Compound; System; Theory; Remark; Oxygen-17 quadrupolar coupling C_Q [MHz]
InGaZnO4 with an amorphous structure; "O atom (bonded to 2 In, 1 Ga and 1 Zn; 3.32 Å from the defect) at an O vacancy holding one H (charge -1; as H on metal; the missing O was bonded to 1 In, 1 Ga and 1 Zn; nearest metals In at 1.5 Å, Ga at 1.6 Å, Ga at 2.6 Å, Ga at 3.5 Å and Ga at 3.6 Å)"; LAK on r2SCAN geometries; "such values missed their lab check; a learned potential made the glass; the structure isn't a minimum in HSE06; metals trap two of the electrons, and in HSE06 such forms are almost never as stable as charge +1"; 1.10